formula; system; theory; remark; EB(Cu 2p3/2) (EF = 0, calibrated to one experimental line) [eV]; binding energy offset of the copper 2p3/2 photoemission peak from the substrate's own peak [eV]
pristine copper (111) substrate; "surface Cu atom (bonded to 2 H and 9 Cu; 0.1 Å above the adsorbate-free surface's top heavy atom) beside the adsorbed product of the step H2 → H* + H* (H2 dissociates at a bond to H), coverage 1.14 per nm²"; RPBE ΔSCF on r²SCAN+rVV10 geometries; the product may have lower forms; 932.88; 0.07